Computed values

Formula  Space group  System  Functional  Remark  Result
Zn4SeS3  P-43m, no. 215  C on the Se site, ordered alloy, under the most favorable growth conditions for the defect, Δμ_C = 0 eV and Δμ_Se = -1.7 eV relative to the elemental phases  r2SCAN with HSE06 band edges  an unsure finite-size correction; not checked against measurements  formation energy with Fermi level at valence band top (charge +4) 3.30 eV
BiSbTe3  P2/m  interstitial Ti, an ordered alloy, in the growth that favours it most, with chemical potentials relative to the elements of -2.07 eV for Ti  r2SCAN+rVV10 with HSE06 band edges  an unsure finite-size correction; a lower state may be missing; not checked against measurements  formation energy with Fermi level at valence band top (charge +4) 0.85 eV; formation energy with Fermi level at valence band top (charge +3) 0.85 eV; formation energy with Fermi level at valence band top (charge +2) 1.15 eV; formation energy with Fermi level at valence band top (charge +1) 1.75 eV; formation energy with Fermi level at valence band top (charge 0) 2.34 eV; formation energy with Fermi level in mid gap 1.76 eV
alpha-AlF3  R-3c  Sc on Al's site, in the growth that favours it most, with chemical potentials relative to the elements of -1.68 eV for Sc and -0.09 eV for Al  r2SCAN with HSE06 band edges  not checked against measurements  formation energy with Fermi level at valence band top (charge 0) 0.43 eV; formation energy with Fermi level at valence band top (charge -1) 10.60 eV
alpha-Bi2Se3  -  interstitial Cu atom, dopant-favourable growth limit, μ_Cu − μ_Cu(elemental) = 0 eV  r2SCAN+rVV10 with HSE06 band edges + a hydrogenic model with r2SCAN's band mass  a lower state may be missing; not checked against measurements  formation energy with Fermi level at valence band top (charge 0) 0.59 eV